DFT results

With r2SCAN+rVV10, we obtain for 1T-hafnium disulfide (P-3m1, #164) a density of 6.02 g/cm³, an energy above competing phases of -87 meV/atom and a cohesive energy of 6.10 eV/atom. Measurements on HfS2 (P-3m1) find a density of 6.03 g/cm³ (hexagonal, theoretical density). With RPBE against the same mixture relaxed again, we obtain for melilite-type ZnCa<sub>2</sub>Si<sub>2</sub>O<sub>7</sub> (compare: mixture) an energy in RPBE above the mixture of its competing phases of 14 meV per atom.